{"formula": "monoclinic In2SnBr2I2", "sg": "No. 12", "case": "(010)-oriented surface, 10.8 Å thick", "xc": "r²SCAN", "calculated bandgap energy [eV]": 1.12}
{"formula": "Nb3Rh7", "sg": "C2/m", "case": "(100) surface, 20.6 Å film", "xc": "SevenNet-0 (machine-learned potential)", "surface energy γ [J m⁻²]": 2.09}